DFT results

Within DFT-r2SCAN, monoclinic Sc2Al3InTe8 (space group No. 12) is found to have a density ρ of 5.097 g/cm3, a mean NN distance of 2.740 Å, a lattice parameter along the a axis of 14.70 Å, a unit-cell parameter b of 8.394 Å, a c-axis lattice parameter of 8.390 Å and a lattice angle β of the conventional cell of 124.7 degrees.

A neutral Zn monovacancy (site 1 of 3) in tetragonal Ba2AgZn4Ge3 (space group No. 115) (40-atom cell, μi = μi(pure element)) was studied in r2SCAN+SOC (remark: doubtful: it includes the strain energy of another functional's geometry), where its defect formation energy equals 0.96 eV.

orthorhombic Ag5Cu3 (space group No. 25) was studied in r2SCAN+SOC, where its electronic density of states near the Fermi level (within about 0.4 eV) equals 0.271 states/eV per atom.

The (1 0 0) face of tetragonal Cd2SnGeAs4 (space group No. 121) (film 14.7 angstroms in thickness) was studied in GAM, where its EA equals 4.65 eV.